| crystal | space group | case | theory | remark | energy of substitution [eV] |
|---|---|---|---|---|---|
| Y8Ge5Te | I-4 | Si substituting for Ge (site 1 of 2), 1 in 10 | SevenNet-l3i5 (machine-learned potential) | - | 0.33 |
| monoclinic FeSeO3F | P21/c, monoclinic | N_O defect (site 1 of 3), 1/24 substitution | r2SCAN | not the ground state | 4.18 |
| In2Ga2S3Te3 | - | Se_S defect (site 1 of 3) in a sheet, 1/6 substitution | MACE-MPA-0 (machine-learned potential) | - | 0.06 |
| infinite-layer CaCuO2 | - | W_Ca defect, 1/8 substitution | MS-B86bl | doubtful: it includes the strain energy of another functional's geometry | 4.69 |
| stannite Cu2CdSnS4 | - | Ge_S defect, 1/16 substitution | PBEsol | doubtful: it includes the strain energy of another functional's geometry | 2.37 |
| WVS3Te | P3m1 | P substituting for S (site 5 of 6), 1 in 18 | MACE-MPA-0 (machine-learned potential) | doubtful: it includes the strain energy of another functional's geometry | 1.11 |
| tetragonal YAgCu | I4mm, tetragonal | Ca_Y defect, 1/9 substitution | PET-OMat-S (machine-learned potential) | - | 0.47 |
| Ta7NbN8 | C2 | P substituting for N (site 4 of 4), 1 in 24 | MACE-MPA-0 (machine-learned potential) | - | 2.97 |
| monoclinic SbAsTe3 | C2/m, monoclinic | S_Sb defect, 1/6 substitution | r2SCAN+rVV10 | - | 1.44 |
| trigonal ordered Hg0.25Zn0.75Se | P3m1, trigonal | Ga_Hg defect, 1/4 substitution | r2SCAN | - | -0.03 |
| YInO3 | P63cm | Li substituting for In, 1 in 6 | HSE06 | - | 3.82 |
| TiAl3-type Pd3In | - | Ti_Pd defect (site 2 of 2), 1/24 substitution | PBEsol | - | -0.62 |